Simulation summary

LiGe3SbTe5 [Cm]
functional: r2SCAN
modulus of elasticity in shear: 16 GPa
Young's modulus: 40 GPa

La3As2Te [P-3m1]
functional: r2SCAN
density: 6.15 g/cc
energy relative to the most stable decomposition products: -7 meV per atom
E_coh per atom: 5.20 eV per atom
D(E_F): 0.28 per eV per atom

CaNd2ZrN4 [Fmm2]
functional: r²SCAN, of the electrons alone, at long wavelengths
birefringence magnitude: 0.120
refractive index (RI): 2.854

BiSe2 [C2/m]
functional: HSE06
calculated minimum vertical gap between the valence and conduction bands: 1.22 eV

Co4Zn [I4/m], (121) surface
functional: r2SCAN
surface energy γ: 2.02 J/m^2

ZrCu2Zn3 [P6/mmm]
functional: r²SCAN+rVV10
bulk modulus: 137 GPa

Ga4SiSb2Se [I-42m]
functional: perturbation theory (r²SCAN)
ion-clamped dielectric constant passed to AMSET: 13.2

ZrVO4 [P2/c], (11-1) surface plane
functional: r2SCAN
surface energy γ: 0.99 J/m^2

LiSr2InB4O10 [P21/c]
functional: r²SCANh
optical dielectric constant: 2.85
frequency of the lowest-lying optic mode at the zone centre: 50 cm^-1
maximum phonon frequency ω_max at Γ (with NAC): 1511 cm^-1

BiMg2VO6 [Cmcm]
functional: r²SCAN+rVV10
formation enthalpy: -2.52 eV per atom

CaGeTe2 [Pm]
functional: r2SCAN
r2SCAN electronic dielectric constant: 12.64

KSmB12 [Fm-3m]
functional: r2SCAN
formation enthalpy: -0.39 eV per atom

ordered IrBr0.5Cl2.5 [Cm]
functional: r2SCAN
modulus of elasticity in shear: 11 GPa
Young's modulus: 27 GPa

ZnScGaO4 [P4122], gap: G0W0
functional: the Bethe-Salpeter equation (on r²SCAN's bands)
BSE-calculated electron–hole binding energy of the lowest-lying spin-singlet exciton: 0.269 eV
E(first bright exciton) − E(S_1): 0.000 meV
splitting between the lowest singlet and the first non-dark singlet: 0.000 meV
total oscillator strength f_tot of the first bright exciton: 1.31 per nm³
lowest bright exciton oscillator strength for optimally polarised light: 2.0 per nm³

Li3ZnNb4O12 [P1]
functional: r2SCAN
formation enthalpy: -2.65 eV per atom

Ca2BiO4 [Pbam]
functional: r²SCAN+rVV10
modulus of elasticity in shear: 57 GPa
Young's modulus: 146 GPa